Within ensemble Monte Carlo (on r²SCAN's valleys corrected by HSE06), trigonal calcium beryllium phosphide (CaBe2P2) (space group P-3m1) is found to have an electron mobility parallel to the electric field at 600 K (Monte Carlo) of 62 cm2/V·s, an average energy per electron at 600 K in an electric field of 100 kV/cm of 0.095 eV, an average electron transit velocity for the first 50 nm traveled in a 100 kV/cm field at 600 K of 0.55 10⁷ cm/s and an electron drift velocity at 100 kV/cm and 600 K of 0.56 10⁷ cm/s.